{"compound": "Zn2Ir4ZrMg", "space_group": "No. 123", "method": "r²SCAN", "E_f [eV atom⁻¹]": -0.5}
{"compound": "Ga2CoSc2", "space_group": "No. 12", "method": "r²SCAN", "E_f [eV atom⁻¹]": -0.5}
{"compound": "Pt2Ni3", "space_group": "No. 43", "method": "r²SCAN", "E_f [eV atom⁻¹]": 0.0}
{"compound": "K3Ce2VS6", "space_group": "C2/m", "method": "r²SCAN+rVV10", "E_f [eV atom⁻¹]": -1.8}
{"compound": "Y2AgAl3", "space_group": "Fmmm", "method": "r²SCAN", "E_f [eV atom⁻¹]": -0.5}
{"compound": "AuSr3", "space_group": "No. 123", "method": "r²SCAN", "E_f [eV atom⁻¹]": -0.4}
{"compound": "Mg4Cu11O15", "space_group": "No. 25", "method": "r²SCAN+U", "E_f [eV atom⁻¹]": -1.4}
{"compound": "ScY3Na4O8", "space_group": "No. 166", "method": "r²SCAN", "E_f [eV atom⁻¹]": -3.0}
{"compound": "Rb5SiAs3", "space_group": "No. 62", "method": "r²SCAN+rVV10", "E_f [eV atom⁻¹]": -0.6}
{"compound": "CmTe2O5Br", "space_group": "No. 139", "method": "r²SCAN+rVV10", "E_f [eV atom⁻¹]": -1.8}
{"compound": "MoRb2S4", "space_group": "No. 62", "method": "r²SCAN+rVV10", "E_f [eV atom⁻¹]": -1.1}
{"compound": "ErNaK2Cl6", "space_group": "No. 14", "method": "r²SCAN+rVV10", "E_f [eV atom⁻¹]": -2.5}
{"compound": "Co9Si4B2", "space_group": "No. 121", "method": "r²SCAN", "E_f [eV atom⁻¹]": -0.3}
{"compound": "ReCdO4Br", "space_group": "No. 12", "method": "r²SCAN", "E_f [eV atom⁻¹]": -1.6}
{"compound": "Pt12Si5", "space_group": "No. 87", "method": "r²SCAN", "E_f [eV atom⁻¹]": -0.6}
{"compound": "ScMnNaF6", "space_group": "No. 102", "method": "r²SCAN+U", "E_f [eV atom⁻¹]": -3.6}
{"compound": "Y2ScMg", "space_group": "Imm2", "method": "r²SCAN", "E_f [eV atom⁻¹]": 0.0}
{"compound": "CaCrC", "space_group": "P4/nmm", "method": "r²SCAN+rVV10", "E_f [eV atom⁻¹]": 0.0}
{"compound": "LiTlHfCl6", "space_group": "P-31c", "method": "r²SCAN+rVV10", "E_f [eV atom⁻¹]": -2.0}
{"compound": "YPbNaCl6", "space_group": "No. 163", "method": "r²SCAN+rVV10", "E_f [eV atom⁻¹]": -2.1}
{"compound": "LiMnP2S6", "space_group": "C2", "method": "r²SCAN+rVV10", "E_f [eV atom⁻¹]": -0.7}
{"compound": "K4LaPu3O12", "space_group": "C2/m", "method": "r²SCAN+U", "E_f [eV atom⁻¹]": -2.7}
{"compound": "ScBa2HO3", "space_group": "No. 107", "method": "r²SCAN", "E_f [eV atom⁻¹]": -2.8}
{"compound": "CaMnP2O7", "space_group": "P-1", "method": "r²SCAN+U", "E_f [eV atom⁻¹]": -2.8}
{"compound": "Eu3(BO3)2F3", "space_group": "C2/c", "method": "r²SCAN", "E_f [eV atom⁻¹]": -3.3}
{"compound": "Ag2BaNaTe4", "space_group": "No. 107", "method": "r²SCAN+rVV10", "E_f [eV atom⁻¹]": -0.8}
{"compound": "Cu2K2CsF7", "space_group": "No. 139", "method": "r²SCAN", "E_f [eV atom⁻¹]": -2.4}
{"compound": "Bi2MgEuBa", "space_group": "No. 36", "method": "r²SCAN+rVV10", "E_f [eV atom⁻¹]": -1.0}
{"compound": "Y2Ge", "space_group": "Cmcm", "method": "r²SCAN", "E_f [eV atom⁻¹]": -0.7}
{"compound": "IrRh2Ni4Co", "space_group": "No. 10", "method": "r²SCAN", "E_f [eV atom⁻¹]": 0.0}
{"compound": "Y6TeS12", "space_group": "No. 148", "method": "r²SCAN", "E_f [eV atom⁻¹]": -1.8}
{"compound": "Bi3AsS6", "space_group": "No. 36", "method": "r²SCAN+rVV10", "E_f [eV atom⁻¹]": -0.3}